First-principles data

We ran PBEsol ΔSCF on r2SCAN+rVV10 geometries on a surface Mo atom (bonded to 2 O and 10 Mo, and to C of the adsorbate; 1.1 Å below the adsorbate-free surface's top heavy atom) beside intact adsorbed HfCp2Me2 on Mo(110)-(2×1)-O (θ = 1/2, 3-fold hollow sites) (adsorption density 0.89 nm⁻²) (remark: its lab check passed, but had no case like this; at best metastable, as a reacted form is lower) and found that its core-level Mo 3d5/2 binding energy (from the Fermi level, calibrated to one measured line) is 228.30 eV and its core-level Mo 3d5/2 binding-energy shift (relative to the substrate's own line) is 0.40 eV.